Task: estimate the MACE-MPA-0 (machine-learned potential) result for N2NbTa (Pmm2) (remark: without LO-TO splitting).
Answer: highest-frequency Γ mode without LO–TO splitting 582 cm⁻¹

Q: What does CHGNet 0.3.0 (machine-learned potential) give for HfO4Zr (P-4m2) (remark: without LO-TO splitting)?
A: The highest-frequency Γ mode without LO–TO splitting is 588 cm⁻¹.

Task: estimate the MACE-MPA-0+D3(BJ) (machine-learned potential) result for Na2NbO6Ta (R-3) (remark: without LO-TO splitting).
Answer: highest-frequency Γ mode without LO–TO splitting 926 cm⁻¹

Q: What does PET-OMAD-S (machine-learned potential) give for a 2D slab of BiSbSeTe2 (remark: without LO-TO splitting)?
A: The highest-frequency Γ mode without LO–TO splitting is 183 cm⁻¹.